First-principles data

compound & space group & system & theory & remark & result \\
\hline
Sc$_3$Ru$_3$BP$_2$ & P-62m & - & r²SCAN+SOC & doubtful: it includes the strain energy of another functional's geometry & ΔE$_f$ -1.16 eV/atom \\
Cu2ZnSnSe3Te & Cm & - & HSE12 & - & density of states within about 0.4 eV of the Fermi energy 0.006 states/eV per atom \\
U$_2$SbAsSe$_2$ & P2$_1$/m & (010) surface, 6.0 Å film & LDA & doubtful: it includes the strain energy of another functional's geometry & surface energy γ 1.26 J/m² \\
CaLa2Te3 & P-3m1 & - & PET-OMAD-S (machine-learned potential) & without LO-TO splitting & highest Γ-point phonon frequency 174 cm⁻¹ \\
Au$_4$AgSn & C2/m & (100) surface, 9.6 Å film & r²SCAN & - & surface energy γ 0.68 J/m² \\
K$_2$PdSe$_2$ & Cmc2$_1$ & - & SCAN+rVV10 & - & calculated E$_{gap}$ 1.22 eV \\
AuAgCuIn & P3m1 & (11-20) surface, 7.5 Å film & SOGGA & doubtful: it includes the strain energy of another functional's geometry & surface energy γ 0.81 J/m² \\
Ta$_5$Mo & P4/mmm & (110) surface, 4.6 Å film & HSE06 & - & calculated E$_{gap}$ 0.00 eV \\
CrFeCoGa & F-43m & (110) surface, 8.0 Å film & GGA-PBEsol & doubtful & density of states within about 0.2 eV of the Fermi energy 1.147 states/eV per atom; spin polarization near E$_F$ 49.65 %; largest single-site spin moment (m$_{max}$) 2.082 μB \\
Ba2MgSn6 & P-3m1 & (11-20) surface, 6.9 Å film & vdW-DF & - & density of states within about 0.2 eV of the Fermi energy 0.551 states/eV per atom \\
V$_2$WSi$_2$ & P4/mbm & (100) surface, 19.3 Å film & r²SCAN & - & vacuum work function 4.71 eV \\
SmTl & Pm-3m & - & SevenNet-l3i5 (machine-learned potential) & - & ΔE$_f$ -0.40 eV/atom \\